Simulation summary

Within r2SCAN, Os substituting for Fe (next to 3 Co, 7 Fe and 4 Ga) in Fe4CoGa2 (R-3m) (1 in 16) is found to have a substitution energy E_sub of 0.31 eV.

Manganese on the titanium site in titanium monosulphide (TiS) (P6̄m2, hexagonal) (1 of 18 replaced) was studied in r2SCAN, where its substitution energy E_sub equals 2.04 eV.